Calculated properties

crystal	space group	theory	result
francium yttrium indium iodide Fr2YInI6	Fm-3m	r2SCAN+rVV10	mean net atomic charge of Fr from Bader analysis 0.88 e; mean net atomic charge of Y from Bader analysis 1.95 e; mean net atomic charge of In from Bader analysis 0.66 e; mean net atomic charge of I from Bader analysis -0.73 e
Sc3Mg2Ru	P4/mmm	r2SCAN	worst-axis resistivity scaling figure of merit ρ_0 × λ 27.2 ×10⁻¹⁶ Ω m²